compound & symmetry & functional & result \\
\hline
Rb$_{2}$In$_{2}$SnO$_{6}$ & No. 12 & r2SCAN + SOC & valence spin splitting 0.00 meV; valence spin splitting coefficient α 0.00 eV Å; conduction spin splitting 0.00 meV; conduction spin splitting coefficient α 0.00 eV Å \\
NaWF$_{5}$ & No. 15 & DFT-HSE06 & calculated band gap 2.59 eV \\
MgGa$_{2}$ & No. 55 & DFT-r2SCAN & electrons per atom (filled shells, Ga 4s) 1.2; band centre from the Fermi level (filled shells, Ga 4s) -6.63 eV; electrons per atom (filled shells, Ga 4p) 2.5; band centre from the Fermi level (filled shells, Ga 4p) -3.57 eV \\
SrErInBr6 & P-31c & r2SCAN+rVV10 & electron density of states mass 2.5 m_e; effective density of conduction states at 300 K 9.9e+19 per cm³; distance to the next conduction band 0.07 eV; hole mass 0.76 m_e; hole density of states mass 0.72 m_e; effective density of valence states at 300 K 1.5e+19 per cm³ \\
C$_{10}$H$_{14}$CuIS$_{2}$ & No. 12 & r2SCAN+rVV10 & mean electron mass 3.50 m_e \\
Ta$_{2}$Nb$_{2}$Pd & No. 69 & DFT-r2SCAN & states at Fermi level with spin-orbit coupling 1.06 per eV per atom \\
AgFeCl$_{5}$ & No. 15 & r2SCAN+U+rVV10 & nearest neighbours (Fe–Cl) 2.18 Å; nearest neighbours (Ag–Cl) 2.44 Å \\
SrMg$_{6}$In$_{4}$ & No. 187 & DFT-r2SCAN & shear modulus 20.7 GPa; Young's modulus 53.1 GPa; Poisson ratio 0.29; density 4.13 g/cm³; hydrostatic bulk modulus 41.4 GPa; universal anisotropy index 0.72 \\
Mg$_{2}$RuZn$_{6}$ & No. 12 & DFT-r2SCAN & permittivity at 633 nm (ε1) -4.8; permittivity at 633 nm (ε2) 26 \\
Tl$_{3}$TaSe$_{3}$S & No. 160 & r2SCAN+rVV10 & mean Bader charge (Tl) 0.58 e; mean Bader charge (Ta) 1.87 e; mean Bader charge (Se) -0.88 e; mean Bader charge (S) -0.94 e \\
V$_{2}$IrGa & No. 71 & DFT-r2SCAN & states at the Fermi level per eV per atom of its element (V 3d) 0.58; states at the Fermi level per eV per atom of its element (Ir 5d) 0.33; states at the Fermi level per eV per atom of its element (Ga 4s) 0.027; states at the Fermi level per eV per atom of its element (Ga 4p) 0.12 \\
Ba$_{2}$TiNbO$_{6}$ & No. 225 & DFT-HSE06 & sizes of the largest moments within atomic spheres (Ti) 0.37 μB; sizes of the largest moments within atomic spheres (Nb) 0.24 μB \\
LaCr$_{2}$P$_{2}$ & No. 139 & DFT-r2SCAN & states at the Fermi level per eV per atom of its element (La 5d) 0.72; states at the Fermi level per eV per atom of its element (La 4f) 0.078; states at the Fermi level per eV per atom of its element (Cr 3d) 0.55; states at the Fermi level per eV per atom of its element (P 3p) 0.19 \\
silica (SiO$_{2}$) & No. 21 & DFT-r2SCAN & distance to the next valence band 0.00 eV \\
AuSBr & No. 14 & r2SCAN+rVV10 & electron mass (along b) 0.84 m_e; electron mass (at 20° from c) 1.4 m_e; electron mass (at 20° from the normal to the bc plane) 3.5 m_e \\
NaAg₂CeCl₆ & P2₁/c, No. 14 & r2SCAN+U & energy of formation -1.71 eV/atom \\
HfMn4Sn & F-43m & DFT-r2SCAN & colour CIELAB (L*) 80; colour CIELAB (a*) -1; colour CIELAB (b*) 4; colour CIELAB (C*) 4 \\
Y$_{11}$Ru$_{4}$In$_{9}$ & No. 65 & DFT-r2SCAN & resistivity times mean free path along worst axis 87.6 ×10⁻¹⁶ Ω m² \\
NaBi(SeO$_{4}$)$_{2}$ & No. 12 & DFT-r2SCAN & distance to the next valence band 0.43 eV \\
Cr2V2OF6 & Fd-3m & r2SCAN+U & net moment 1.00 μB/atom \\
SrCuAlSi2 & I-4m2 & DFT-r2SCAN & density 4.22 g/cm³ \\
TaW$_{2}$Mo & No. 44 & DFT-r2SCAN & reflectance (450 nm) 54 %; reflectance (550 nm) 55 %; reflectance (633 nm) 59 %; reflectance (650 nm) 60 % \\
CsNp(PO4)2 & P-3 & DFT-HSE06 & calculated least direct gap 3.10 eV \\
Fr$_{5}$AuO$_{2}$Te & No. 123 & r2SCAN+rVV10 shifted to the HSE06 gap & calculated onset above band gap 1.07 eV; onset of direct absorption at 10 per μm 3.33 eV; direct absorption at 589 nm 0.023 per μm; efficiency of an ideal solar cell 0.5 μm thick by direct absorption 6.0 % \\
PrH2Cl & R-3m & r2SCAN+rVV10 & distance to the next valence band 1.66 eV \\
AgAuO$_{2}$ & No. 53 & DFT-r2SCAN & mean Bader charge (Ag) 0.67 e; mean Bader charge (Au) 1.14 e; mean Bader charge (O) -0.90 e \\
AgCu$_{2}$F$_{8}$ & No. 14 & DFT-r2SCAN & calculated least direct gap 0.88 eV \\
Sr2FeGeO6 & Fm-3m & DFT-HSE06 & calculated gap of one spin 2.93 eV \\
CoIr4Ga3 & I4/mmm & DFT-r2SCAN & sizes of spin moments (with spin-orbit coupling, Co) 2.01 μB; net spin moment (with spin-orbit coupling) 2.45 μB per formula unit \\
Ag$_{3}$Au$_{2}$Ga & No. 25 & DFT-r2SCAN & states at the Fermi level per eV per atom of its element (Ag 4d) 0.038; states at the Fermi level per eV per atom of its element (Au 5d) 0.083; states at the Fermi level per eV per atom of its element (Ga 4s) 0.12; states at the Fermi level per eV per atom of its element (Ga 4p) 0.34 \\
Y2Ti3Ge4 & P21/c & DFT-r2SCAN & states at the Fermi level 0.55 per eV per atom \\
matlockite-type BaIF & P4/nmm & r2SCAN+rVV10 shifted to the HSE06 gap & refractive index at 589 nm (across c) 1.95; refractive index at 589 nm (along c) 1.94 \\